RbNaSr2Ru6As6 (P4mm, tetragonal); r²SCAN+rVV10; area-weighted mean surface energy from the Wulff construction 0.46 J m-2; Wulff area fraction of the main facet family 78 %; ECS flatness 6.94; degree of elongation of the equilibrium particle shape 1; Wulff shape sphericity Ψ 0.54; formation energy of a 5 nm nanoparticle -0.500 eV/atom